Calculated properties

compound	system	method	remark	¹⁷O NMR quadrupolar coupling parameter C_Q [MHz]	η (EFG)
low-density a-InGaZnO4 model with ρ = 4.75 g·cm⁻³	O atom (bonded to 2 Ga and 1 Zn; 3.38 Å from the defect) at an O vacancy (charge 0; the missing O was bonded to 3 In; nearest metals In at 1.8 Å, In at 1.9 Å, In at 2.3 Å, Ga at 3.2 Å and Zn at 3.6 Å)	DFT (r2SCAN)	such values missed their lab check; a learned potential made the glass	5.67	0.34